When the (110) surface of Al2CO (I-42d) (4.7 Å film) is calculated with DFT-PBEsol, the ionisation energy is 4.86 eV. When Mn5B2Ga (I4/mcm, No. 140) is calculated with DFT-PBEsol, the formation energy is -0.30 eV/atom. We ran DFT-r2SCAN on ZnAgCuPt6 (Fmm2, No. 42) and found that its formation energy is -0.16 eV/atom. When a WAlLaO6(11-20) slab (P312, No. 149) (7.6 Å thick) is calculated with DFT-PBEsol, the surface energy σ is 1.28 J/m^2. When neutral interstitial carbon (C_i) in AgMo7 (P4/mmm, No. 123) (32-atom supercell) is calculated with DFT-r2SCAN, the density of states within about 0.4 eV of the Fermi energy is 0.743 states/eV per atom. We ran BEEF-vdW on Ni3CoSc4 (P4/mmm, No. 123) and found that its net spin moment is 0.05 μ_B/atom. We ran GW (G₀W₀@PBEsol) on Cu4GaY3O8 (C2/m, No. 12) and found that its theoretical bandgap is 2.53 eV. When Bi2Sn3Au3Sb (P1, No. 1) is calculated with DFT-HSE06 (remark: doubtful: it includes the strain energy of another functional's geometry), the formation energy is 0.02 eV/atom. We ran DFT-r2SCAN on ordered Zn0.8Hg0.2Se0.2Te0.8 (P1, No. 1) and found that its mean Hg–neighbor distance (4 nearest neighbors) is 2.794 Å. Experimentally, CrB (orthorhombic, Bf type, Cmcm) has a band gap of 0 eV (metallic, no gap). When tetragonal CrB is calculated with PBEsol+DMFT, the theoretical bandgap is 0.00 eV. When an AuRbC2(110) slab (P4/mmm, No. 123) (12.6 Å thick) is calculated with SCAN (remark: doubtful: it includes the strain energy of another functional's geometry), the surface energy σ is 0.16 J/m^2. We ran EAM (force field) on PtTa4 (P-1, No. 2) and found that its isotropic shear modulus μ (Hill approximation) is 60.02 GPa, its Young's modulus E in the Hill approximation is 162.8 GPa, its C11 is 268.5 GPa, its C12 is 137.5 GPa, its C13 is 162.9 GPa and its C33 is 237.0 GPa. When the (010) surface of HfTi7N4 (Imm2) (6.9 Å film) is calculated with HISS, the workfunction is 3.50 eV. When neutral interstitial hydrogen (H_i) in BiTl2ScS4 (P2/m, No. 10) (32-atom host supercell, chemical potentials taken from the elemental phases) is calculated with DFT-PBEsol, the formation energy E_f is 1.36 eV. We ran DFT-PBEsol on Zr4GaSi (P4/mcc) and found that its volume per atom is 19.3 Å^3/atom. We ran MACE-MPA-0 (machine-learned potential) on ordered Cd0.25Zn0.25Hg0.5S0.25Te0.75 (Amm2, No. 38) and found that its transverse wave speed c_T in a polycrystalline solid is 1.523 km s⁻¹ and its θ_D from the mean sound velocity is 159.5 K. When S substituting for N (site 2 of 5) in Hf3ZrTiN5 (R3m) (1 in 20) is calculated with r2SCAN+rVV10+SOC (remark: doubtful: it includes the strain energy of another functional's geometry), the ΔE_sub is 3.08 eV. When ordered In3Te1.5Se0.5S2 (P1, No. 1) is calculated with PET-OMat-S (machine-learned potential), the isotropic shear modulus μ (Hill approximation) is 18.23 GPa, the Young's modulus E in the Hill approximation is 46.70 GPa, the largest normal-mode wavenumber at the simulation cell's Brillouin-zone center is 212.6 1/cm, the mixing energy relative to In3Se2S2 and In3Te2S2 in the C2/m structure is 2.952 meV atom⁻¹, the polycrystalline Poisson's ratio ν (Hill average) is 0.281 and the polycrystalline longitudinal sound velocity is 3.258 km s⁻¹. We ran DFT (LDA) on PbCl3 (Fm-3m, No. 225) and found that its formation energy is -0.88 eV/atom. We ran DFT-r2SCAN on S substituting for Se in MoCu3Se4 (P-43m) (1 in 16) and found that its ΔE_sub is -0.25 eV. When the (001) surface of HfTaSi (I4/mmm) (7.2 Å film) is calculated with r2SCAN+rVV10, the density of states within about 0.2 eV of the Fermi energy is 0.551 states/eV per atom. We ran DFT-PBEsol on the (010) surface of V5Ni (Cmmm) (6.0 Å film) and found that its workfunction is 4.84 eV. When a Mo9Ta2(100) slab (P-1, No. 2) (15.5 Å thick) is calculated with DFT-PBEsol, the workfunction is 4.17 eV. When a manganese atom occupying a scandium lattice site (Mn_Sc) in AlZnCuSc (F-43m, No. 216) (1/8 substitution) is calculated with SOGGA (remark: doubtful: it includes the strain energy of another functional's geometry), the ΔE_sub is 1.92 eV. When a W3V2Ti2(10-11) slab (R-3m, No. 166) (3.7 Å thick) is calculated with DFT-PBEsol, the surface energy σ is 2.90 J/m^2. We ran rVV10 on SnMnSe4 (C2/m, No. 12) and found that its formation energy is -0.34 eV/atom. When Pd5Sn (C2/m) is calculated with PET-OMat-S (machine-learned potential), the volume per atom is 16.0 Å^3/atom. We ran PET-OMAD-S (machine-learned potential) on Sc2AgLiSe4 (I-4, No. 82) and found that its C44 is 11.07 GPa, its largest normal-mode wavenumber at the simulation cell's Brillouin-zone center is 310.8 1/cm, its polycrystalline Poisson's ratio ν (Hill average) is 0.401, its polycrystalline longitudinal sound velocity is 3.513 km s⁻¹, its transverse wave speed c_T in a polycrystalline solid is 1.427 km s⁻¹ and its θ_D from the mean sound velocity is 162.1 K. When Nb3Mo2CrC6 (C2/m) is calculated with DFT-PBEsol, the density of states within about 0.4 eV of the Fermi energy is 0.613 states/eV per atom, the spin polarization near the Fermi level is -5.21 % and the highest spin moment of any atom is 0.748 μ_B. When Ca3SiS (Imma, No. 74) is calculated with DFT-PBEsol, the formation energy is -1.02 eV/atom. We ran DFT-r2SCAN on Mg2Zn5O7 (R-3m) and found that its formation energy is -1.98 eV/atom. When a calcium atom occupying a titanium lattice site (Ca_Ti) in LiNbO3-type TiZnO3 (1/8 substitution) is calculated with MACE-MPA-0 (machine-learned potential), the ΔE_sub is 4.09 eV.